[r²SCAN+SOC] CaRuN in P42/mmc: density of electronic states g(E) within roughly 0.2 eV on either side of the Fermi level = 0.533 states/eV per atom
[DFT (r2SCAN)] ZnAgSbO4 in I-4, tetragonal (remark: doubtful): orientationally averaged effective hole mass (harmonic average) = 3.294 m₀
[rVV10] Sc3Co2Pd in P4/mmm: magnetization M = 0.16 μB per atom
[DFT (PBEsol)] Cd3CaO4 in Pmmm, orthorhombic: E_form = -1.57 eV per atom
[hybrid DFT (HSE06)] W6AlSi in Pm-3: atomic volume = 15.0 Å^3/atom
[DFT (PBEsol)] Ga2MgSe4 in Fd-3m, cubic: E_form = -0.65 eV per atom
[PET-OMat-S (machine-learned potential)] GaHg2CuS4 in I-42m, tetragonal: min. optical phonon freq. at Γ (imag. as negative) = 38.17 cm^-1
[DFT (PBEsol)] linzhiite (FeSi2), -2.4% biaxial strain parallel to (001), zero out-of-plane strain: min. optical phonon freq. at Γ (imag. as negative) = 241.4 cm^-1
[hybrid DFT (HSE06)] HgNa2SiS4 in I-42m, tetragonal, -1.5% [110] uniaxial strain: min. optical phonon freq. at Γ (imag. as negative) = 47.42 cm^-1
[DD-RSH-CAM] NbTaSn2O7 in Cm, monoclinic, +2% [001] uniaxial strain: calculated direct band gap = 3.318 eV
[r²SCAN+D3(BJ)] AlZnAgSe3 in Cm, monoclinic: calculated direct band gap = 1.280 eV
[DFT (r2SCAN)] Pt5Cr in P4/mmm, tetragonal: E_form = -0.14 eV per atom
[M06-SX] Au2ScHgSi2 in P-6m2, hexagonal, +4.5% biaxial strain parallel to (0001): calculated band gap = 0.00 eV
[AM05] YLaO3 in P-3m1, trigonal, uniaxial ε_[0001] = +2%, ε⊥ = 0: calculated direct band gap = 4.009 eV
[DFT (PBEsol)] CrRbF6 in R-3, rhombohedral: maximum local spin moment = 0.880 Bohr magnetons
[DFT (r2SCAN)] Ga2AgLiTe4 in I-4, tetragonal, +2.4% [110] uniaxial strain: min. optical phonon freq. at Γ (imag. as negative) = 38.27 cm^-1